amorphous InGaZnO4 quenched at 3 K/ps, O atom (bonded to 1 In, 2 Ga and 1 Zn; to 1 In and 2 Ga without the defect; 2.80 Å from the defect) at an O vacancy holding one H (charge +1; as H on metal; the missing O was bonded to 2 Ga and 2 Zn; nearest metals Zn at 1.6 Å, Zn at 2.2 Å, Ga at 2.3 Å, Ga at 2.6 Å and Ga at 3.5 Å) by r2SCAN (remark: such values missed their lab check; a learned potential made the glass) -> ¹⁷O C_Q 5.28 MHz, electric field gradient asymmetry parameter 0.41